According to DFT (r2SCAN), a (112) slab of CaWO4 (calcium tungsten oxide) (space group I41/a, No. 88) has a surface energy γ of 0.67 J/m².
At the r2SCAN+rVV10 level, a (02-21) slab of Rh3Te8 (rhodium telluride) (space group R-3, No. 148) shows a surface energy γ of 0.79 J/m².
At the DFT (r2SCAN) level, LuTaGe (lutetium tantalum germanide) (space group P4/nmm, No. 129) shows a net spin moment of 0.20 μ_B/atom.
According to DFT (r2SCAN), Li5TaO5 (lithium tantalum oxide) (space group C2/m, No. 12) has an electron polaron level depth (E_CBM − ε_pol) of 1.05 eV, an E_ST (electron) of 0.42 eV and a small electron polaron binding energy on a metal or metalloid site of 0.42 eV.
At the G0W0@r2SCAN level, Rb2MgI4 (space group I4/mmm) (start: r²SCAN) shows a lowest direct E_g^QP (G0W0 from r2SCAN) of 5.36 eV and an E_g,dir − E_g (G0W0 on r2SCAN) of 0.27 eV.
At the r2SCAN, with faces that a learned potential relaxed and DFT didn't level, Nb5Ni4P4 (niobium nickel phosphide) (space group I4/m, No. 87) (face: (0 0 1)) shows an E_form of a 5 nm particle from MLFF-relaxed slabs not re-relaxed in DFT of -0.665 eV atom⁻¹.
At the r2SCAN+rVV10 level, a (100) slab of In4GeAs2S (space group I-4, No. 82) shows a surface energy γ of 0.90 J/m².
According to DFT (r2SCAN), RbZr5S8 (rubidium zirconium sulfide) (space group C2/m, No. 12) has a ΔE_f of -1.84 eV atom⁻¹.
At the hybrid DFT (HSE06) level, Pb31VSe32 (lead vanadium selenide) (space group Pm-3m, No. 221) shows a computed E_g of 0.62 eV.
At the r2SCAN+rVV10 level, Pb3As2 (lead arsenide) (space group R-3m, No. 166) shows a volume of 28.6 A^3/atom.
According to DFT (r2SCAN), the (331) surface of Ni2TiSn (space group Fm-3m) (no spin) has a WF of 4.55 eV.
At the DFT (r2SCAN) level, TaSb3O7 (space group C2221, No. 20) shows a ΔE_f of -1.80 eV atom⁻¹.
According to DFT (r2SCAN), a (111) slab of B2 CuZn has a surface energy γ of 1.52 J/m².
At the DFT (r2SCAN) level, Ba8PtO2 (barium platinum oxide) (space group C2/m, No. 12) shows a ΔE_f of -1.10 eV atom⁻¹.
At the r2SCAN+rVV10 level, Pd5InSe2 (palladium indium selenide) (space group I4/mmm, No. 139) shows a net spin moment of 0.00 μ_B/atom.
At the DFT (r2SCAN) level, PbZn15Ge16O48 (space group R3) shows an electron effective mass in the lightest direction of 0.35 m0, a largest principal value of the conduction-band effective mass tensor of 0.38 m0, an energy separation to the next conduction band at the CBM of 2.23 eV, a minimum energy separation to the next conduction band for states near the CBM of 1.94 eV, an absolute CBM offset between spin channels of 0.00 eV and an effective hole mass m_h* along the direction of smallest mass of 4.96 m0.
At the RPBE level, a (0001) slab of Sc3Fe7B2 (scandium iron boride) (space group R-3m, No. 166) (remark: on (0001), next to Fe and Sc) shows a DFT-RPBE N2 dissociation barrier relative to the adsorbed molecule of 0.67 eV.
At the DFT (r2SCAN) level, intermetallic DyPdTl (space group P-62m, No. 189) shows a ΔE_f of -0.74 eV atom⁻¹.
According to DFT (r2SCAN), a (101) slab of Ca4Hg3Sb (calcium mercury antimonide) (space group I4/mmm, No. 139) has a surface energy γ of 0.74 J/m².
According to r2SCAN+rVV10, stannite Cu2HgSnSe4 (face: (0 0 1)) has an E_surf of the energetically most favourable (001) termination of 0.41 J/m².
According to r2SCAN+rVV10, the (012) surface of BaCu2S2 (space group Pnma) has a surface energy γ of 0.77 J/m².
At the DFT (r2SCAN) level, CoIr (space group P-6m2) shows an equilibrium crystal shape (ECS) elongation of 1, an ECS flatness of 1.02, a percentage area of the main crystallographic form in the equilibrium habit of 36 %, an average surface energy of the equilibrium crystal shape of 2.47 J/m², a nanoparticle formation energy (size 5 nm) of 0.262 eV atom⁻¹ and a sphericity of the Wulff shape of 0.95.
According to DFT (r2SCAN), Zr2CdN (zirconium cadmium nitride) (space group P63/mmc, No. 194) has a shear modulus G of 76 GPa and a Young's modulus of 190 GPa.
At the DFT (r2SCAN) level, NaAlO2 (sodium aluminum oxide) (space group Pna21, No. 33) shows an ε_∞ (r2SCAN) of 2.50.